DFT-r2SCAN gives the (100) surface of Ag2GeO3 (Cmc2_1) (AgO-terminated, with GeO beneath, from the bulk band edges) an ionization energy of 5.8 eV. DFT-r2SCAN gives the (110) surface of melilite-type Be2LiNa2F7 (Na-terminated, with 2 F beneath, from the bulk band edges) an ionization energy of 8.8 eV. r2SCAN+rVV10 gives the (212) surface of AuSnF6 (P-1) (ending in F over 2 F, from the bulk band edges) an ionization energy of 8.6 eV. DFT-HSE06 predicts that the (100) surface of MgN2O6 (Pa-3) (O-terminated, with NO beneath, from the bulk band edges) has an ionization energy of 10.3 eV. DFT-HSE06 gives the (110) surface of La15GdO24 (C2) (ending in La3O4 over LaO2, from the bulk band edges) an ionization energy of 5.1 eV. DFT-r2SCAN predicts that the (101) surface of Ta2La2SrN6 (I4/mmm) (TaN-terminated, with N beneath, from the bulk band edges) has an ionization energy of 3.5 eV. DFT-HSE06 gives the (110) surface of ordered Mg0.5Zn0.5SnAs2 (I-4) (ZnSnAs2-terminated, with As beneath, from the bulk band edges) an ionization energy of 5.5 eV. r2SCAN+rVV10 predicts that the (010) surface of Sm(NH2SO3)3·H2O (P-1) (H-terminated, with N beneath, from the bulk band edges) (remark: 4f levels left out) has an ionization energy of 7.3 eV.